DFT results

With PBE, we obtain for Al4PAs2Sb in P3m1 a bulk modulus K of 64 GPa.
With PET-OMat-S (machine-learned potential), we obtain for TiVO4 in Pmc2_1, No. 26 a bulk modulus K of 65 GPa.
Calculations on CsCl-type LiHg in Pm-3m, No. 221 with r2SCAN yield a bulk modulus K of 36 GPa.
Calculations on GaAl2As2P in Cm, No. 8 with MACE-MPA-0+D3(BJ) (machine-learned potential) yield a bulk modulus K of 89 GPa.
Calculations on MnFe3 in R-3m, No. 166 with MEAM (force field) yield a bulk modulus K of 163 GPa.
Calculations on L12 PtAu3 in Pm-3m, No. 221 with PBE yield a bulk modulus K of 164 GPa.
With PET-OMat-S+D3(BJ) (machine-learned potential), we obtain for In2AlGaS6 in R3, No. 146 a bulk modulus K of 81 GPa.
With SevenNet-0 (machine-learned potential), we obtain for Hf3ZrO8 in P1 a bulk modulus K of 167 GPa.
With PBEsol, we obtain for Cs2TeBr5Cl in I4mm, No. 107 a bulk modulus K of 11 GPa.
Calculations on NiCuAl2 in P4/mmm, No. 123 with SevenNet-0 (machine-learned potential) (remark: doubtful: it relaxed to a cell whose proportions differ from the given one's by over 8%) yield a bulk modulus K of 107 GPa.
With PBE, we obtain for sphalerite (zinc sulfide) a bulk modulus K of 70 GPa. When it is measured, the bulk modulus is 77.6 GPa (zincblende).
With PBEsol, we obtain for L10 PdAu a bulk modulus K of 190 GPa.
With MACE-MPA-0 (machine-learned potential), we obtain for ordered InAs0.8Sb0.2 in I-4m2, No. 119 a bulk modulus K of 49 GPa.
With GFN1-xTB (tight binding), we obtain for zinc-blende GaAs in F-43m a bulk modulus K of 56 GPa. When GaAs (F-43m) is measured, the bulk modulus is 74.8 GPa (zincblende).
Calculations on KCl (potassium chloride) in Pm-3m, No. 221 with LDA yield a bulk modulus K of 30 GPa. When it is measured, the bulk modulus is 28.7 GPa (B2, high-pressure phase, extrapolated to zero pressure, static compression).
Calculations on YScCu2 in P4/mmm, No. 123 with PBEsol yield a bulk modulus K of 86 GPa.
Calculations on CaCd3Si in P4/nmm with PET-MAD-S 1.6 (machine-learned potential) yield a bulk modulus K of 53 GPa.
With PBEsol, we obtain for Al3GaAs2Sb2 in Pmm2, No. 25 a bulk modulus K of 61 GPa.
With SevenNet-0 (machine-learned potential), we obtain for Zr2Ti2CrN5 in Immm a bulk modulus K of 252 GPa.
With PBE, we obtain for Zn4SSeTe2 in Pmm2, No. 25 a bulk modulus K of 51 GPa.
With PBEsol, we obtain for Hg4SeTe2S in Pm a bulk modulus K of 47 GPa.
Calculations on MoSi3C4 in P-43m, No. 215 with PET-OMat-S (machine-learned potential) (remark: not the ground state) yield a bulk modulus K of 195 GPa.
With PBEsol, we obtain for CdPdO2 in Pmna, No. 53 a bulk modulus K of 140 GPa.
With SevenNet-0 (machine-learned potential), we obtain for PuNi3-type ThFe3 in R-3m, No. 166 a bulk modulus K of 109 GPa.